Simulation summary

According to PBE0-D3(BJ)//ωB97X-D3(BJ), the gas-phase dipolar dissociation e⁻ + Ir(SiH<sub>3</sub>)(CO) → Ir(SiH<sub>3</sub>)⁻ + CO⁺ + e⁻ (remark: not checked against measurements) has a thermodynamic threshold energy at 0 K of 14.79 eV. At the HSE06 level, a tungsten interstitial defect in ZnTe (zinc telluride) (remark: a lower state may be missing; spin-orbit coupling matters here, and is left out; less sure for a partly filled d or f shell; this method missed its lab check) shows a (+1/+2) CTL above the VBM of 0.87 eV, a (+1/+2) CTL below the CBM of 1.45 eV, a (0/+1) CTL above the VBM of 1.46 eV and a (0/+1) CTL below the CBM of 0.86 eV. According to ωB97X-D3(BJ), gaseous In(acac)3⁺ (doublet, cation of: tris(acetylacetonato)indium) has an E<sub>ZPE</sub> of 9.215 eV. At the CCSD(T)//ωB97X-D3(BJ) level, the gas-phase dissociative electron attachment e⁻ + AlBr3(OMe2) → AlBr2(OMe2)⁻ + Br (remark: not checked against measurements) shows a thermodynamic threshold energy at 0 K of 2.91 eV.